DFT results

- Ba1 Ga1 Ni1 Pd1(11-20) slab (space group R3m), film 8.6 angstroms in thickness: r2SCAN average nearest-neighbour interatomic distance 2.600 Å, film thickness t from the outermost nuclear positions 7.190 Å, minimum atomic pair distance r_min 2.401 Å
- RuCo4Ni2 (space group I4mm), (100) surface, 3.8 Å film: PBEsol average nearest-neighbour interatomic distance 2.330 Å, film thickness t from the outermost nuclear positions 2.414 Å, minimum atomic pair distance r_min 2.226 Å
- Ca1 Ru1 Y2, (110) thin film, approximately 10 Å thick, indexed in the ordered unit cell, with Ba on the outermost Ca sites: PBEsol average nearest-neighbour interatomic distance 3.034 Å, height difference Δz between the highest and lowest atoms 9.064 Å, substituent–host nearest-neighbor distance in the film 3.925 Å
- Al6 Pd5(010) slab (space group C2/m), film 12.6 angstroms in thickness: r2SCAN average nearest-neighbour interatomic distance 2.549 Å, film thickness t from the outermost nuclear positions 10.51 Å, minimum atomic pair distance r_min 2.519 Å
- SrMgAu2Zn2 (space group P-3m1), (11-20) surface, 4.5 Å film: r2SCAN average nearest-neighbour interatomic distance 2.747 Å, film thickness t from the outermost nuclear positions 2.669 Å, minimum atomic pair distance r_min 2.611 Å
- O2 Sc1 Sn1(11-20) slab (space group R-3m), film 8.0 angstroms in thickness: r2SCAN average nearest-neighbour interatomic distance 2.094 Å, film thickness t from the outermost nuclear positions 6.333 Å, minimum atomic pair distance r_min 1.996 Å
- Ir3 Ru2 Zn1(110) slab (space group P4/mmm), film 3.8 angstroms in thickness: r2SCAN average nearest-neighbour interatomic distance 2.507 Å, film thickness t from the outermost nuclear positions 2.693 Å, minimum atomic pair distance r_min 2.422 Å
- Mo5 Ta1(11-20) slab (space group P-3m1), film 6.7 angstroms in thickness: r2SCAN average nearest-neighbour interatomic distance 2.681 Å, film thickness t from the outermost nuclear positions 4.518 Å, minimum atomic pair distance r_min 2.645 Å